DFT results

Crystal  Case  Method  Remark  ⁷³Ge isotropic HF parameter a [MHz]  ⁷³Ge axial hyperfine parameter b (defined by A∥ = a + 2b) [MHz]
α-Ge  Ti$_\text{i}$ center, at the measured lattice, charge +1, spin 3/2, about Td symmetry, nucleus: Ge with 4 Ge at 2.45 Å, 8.49 Å from the atom with the most spin, mean of 12 alike  HSE06  the isotropic part lacks core polarization  -0.50  0.01